Calculated properties

K2Cu2GeS4 (P2/c, no. 13), Ca_K center (site 2 of 2), 1 in 8 by vdW-DF2 (remark: doubtful: it includes the strain energy of another functional's geometry) → energy of substitution -0.43 eV